DFT results

Task: estimate the r2SCAN meta-GGA result for LaRh2IrAl4 [R-3m, rhombohedral].
Answer: electrons per atom (filled shells, La 5d) 2.2, band centre from the Fermi level (filled shells, La 5d) -1.53 eV, electrons per atom (filled shells, La 4f) 0.1, band centre from the Fermi level (filled shells, La 4f) -1.30 eV, electrons per atom (filled shells, Rh 4d) 8.5 and band centre from the Fermi level (filled shells, Rh 4d) -2.77 eV

Task: estimate the r2SCAN shifted to the HSE06 gap result for CuMgO2 [Cmme, orthorhombic].
Answer: refractive index at long wavelengths 2.47, electronic permittivity 6.12, refractive index at 589 nm 2.71, birefringence at long wavelengths 0.434, birefringence at 589 nm 0.563 and Abbe number 7.3

Q: What does r2SCAN+rVV10 give for PdN2F2 [C2/m]?
A: The electrons per atom (filled shells, Pd 4d) is 8.4, the band centre from the valence band top (filled shells, Pd 4d) is -1.58 eV, the electrons per atom (filled shells, N 2p) is 3.0, the band centre from the valence band top (filled shells, N 2p) is -5.31 eV, the electrons per atom (filled shells, F 2p) is 5.5 and the band centre from the valence band top (filled shells, F 2p) is -5.08 eV.

Q: What does r2SCAN meta-GGA give for Zr2Ir2Zn [Immm, orthorhombic]?
A: The nearest neighbours (Ir–Zn) is 2.56 Å and the nearest neighbours (Zr–Ir) is 2.73 Å.

Task: estimate the r2SCAN+U result for NaYNiWO6 [P21, monoclinic].
Answer: net moment 0.0 μB per atom

Q: What does HSE06 hybrid DFT give for V2Se3 [C2/m, monoclinic]?
A: The theoretical least direct gap is 0.35 eV.

Q: What does r2SCAN+rVV10 shifted to the HSE06 gap give for Cd(NH3)2B6O10N2H6 [Fdd2, orthorhombic]?
A: The onset of direct absorption at 1 per μm is 6.91 eV, the theoretical onset above band gap is 0.76 eV, the onset of direct absorption at 10 per μm is 7.64 eV, the direct absorption at 589 nm is 0.00 per μm and the efficiency of an ideal solar cell 0.5 μm thick by direct absorption is 0.0 %.

Task: estimate the r2SCAN+rVV10 result for SrTmInBr6 [P-31c, trigonal].
Answer: hole mass (in the ab plane) 0.76 m_e and hole mass (along c) 0.74 m_e

Task: estimate the r2SCAN meta-GGA result for SrAuZn2Ga [Imm2, orthorhombic].
Answer: volume 21 Å³ per atom

Task: estimate the r2SCAN meta-GGA result for Ti6MoIr5 [Cmmm].
Answer: states at the Fermi level 0.63 per eV per atom

Q: What does r2SCAN meta-GGA give for Sc4Ir2Al [R-3m]?
A: The absorption of a small sphere in water (400 to 700 nm) is 14 μm²/μm³ and the absorption of a small sphere in water (700 to 1350 nm) is 7.0 μm²/μm³.

Q: What does r2SCAN meta-GGA give for Rb3(AsF6)Cl2 [C2/m, monoclinic]?
A: The mean Bader basin volume (Rb) is 28.5 Å³, the mean Bader basin volume (As) is 5.1 Å³, the mean Bader basin volume (Cl) is 38.6 Å³ and the mean Bader basin volume (F) is 16.7 Å³.